| crystal | symmetry | system | functional | remark | result |
|---|---|---|---|---|---|
| TiP-type molybdenum monocarbide | - | 12 GPa | r2SCAN | - | electronic DOS in a window of about ±0.2 eV centered on the Fermi energy 0.325 states/eV per atom |
| tetragonal B1 Hf1 In1 Ti2 | P4/mmm, No. 123 | - | r2SCAN | - | electronic DOS in a window of about ±0.2 eV centered on the Fermi energy 0.624 states/eV per atom |
| tetragonal Ir1 Pb1 Rh1 Ti1 | I-4m2, No. 119 | - | HSE06 | - | electronic DOS in a window of about ±0.2 eV centered on the Fermi energy 0.086 states/eV per atom; Hill shear modulus 85.62 GPa; VRH Young's modulus 226.4 GPa; elastic stiffness c11 282.3 GPa; elastic stiffness c12 181.2 GPa; elastic stiffness c13 155.9 GPa |
| tetragonal diiron carbide | I4/mcm, No. 140 | lattice fixed to that of Fe2B | r2SCAN | - | electronic DOS in a window of about ±0.2 eV centered on the Fermi energy 0.548 states/eV per atom; spin polarisation in the vicinity of the Fermi level -33.45 %; maximum atom-resolved spin moment 2.661 Bohr magnetons |
| tetragonal Ag1 Nb1 Zr1 | I4mm, No. 107 | - | r2SCAN+SOC | - | electronic DOS in a window of about ±0.2 eV centered on the Fermi energy 0.779 states/eV per atom; mean Fermi velocity ⟨vF⟩ 3.678 10⁵ m/s |
| tetragonal Ag2 Mg1 Sn1 | P4/mmm, No. 123 | - | WC | - | electronic DOS in a window of about ±0.2 eV centered on the Fermi energy 0.305 states/eV per atom |
| In4NAs3 | Amm2 | - | HSE06 | - | electronic DOS in a window of about ±0.2 eV centered on the Fermi energy 0.081 states/eV per atom |
| RhPdCuAl | F-43m | +3% biaxial strain in the (111) plane | WC | - | electronic DOS in a window of about ±0.2 eV centered on the Fermi energy 0.280 states/eV per atom; mean Fermi velocity ⟨vF⟩ 6.212 10⁵ m/s |
| alpha-titanium | P63/mmc, No. 194 | - | r2SCAN+rVV10 | - | electronic DOS in a window of about ±0.2 eV centered on the Fermi energy 0.920 states/eV per atom; mean Fermi velocity ⟨vF⟩ 3.147 10⁵ m/s |
| SrAlSi | P4/nmm | - | rev-vdW-DF2 | - | electronic DOS in a window of about ±0.2 eV centered on the Fermi energy 0.715 states/eV per atom |
| cubic Er1 Mg3 | Fm-3m, No. 225 | - | PBEsol | - | electronic DOS in a window of about ±0.2 eV centered on the Fermi energy 2.037 states/eV per atom; mean Fermi velocity ⟨vF⟩ 1.455 10⁵ m/s; spin polarisation in the vicinity of the Fermi level -80.21 %; maximum atom-resolved spin moment 2.464 Bohr magnetons |
| black phosphorus | - | -2.25% strain applied along the [100] axis | LDA (VWN) | - | electronic DOS in a window of about ±0.2 eV centered on the Fermi energy 0.046 states/eV per atom |
| cubic Cu7 Pd1 | Fm-3m, No. 225 | - | PBEsol | - | electronic DOS in a window of about ±0.2 eV centered on the Fermi energy 0.297 states/eV per atom; Hill shear modulus 64.19 GPa; VRH Young's modulus 171.4 GPa; elastic stiffness c11 221.2 GPa; elastic stiffness c12 149.4 GPa; elastic stiffness c44 94.73 GPa |
| rhombohedral Ag1 Au1 La1 Li1 | R3m, No. 160 | - | HSE03 | - | electronic DOS in a window of about ±0.2 eV centered on the Fermi energy 0.755 states/eV per atom; mean Fermi velocity ⟨vF⟩ 3.094 10⁵ m/s |
| RhPdZnGa | F-43m | - | PBEsol+SOC | - | electronic DOS in a window of about ±0.2 eV centered on the Fermi energy 0.468 states/eV per atom; mean Fermi velocity ⟨vF⟩ 5.040 10⁵ m/s |
| A15 Mo3Pt | - | - | r2SCAN | doubtful: the average over energy may be far from the value at the Fermi level itself, and can even change the other way | electronic DOS in a window of about ±0.2 eV centered on the Fermi energy 1.027 states/eV per atom |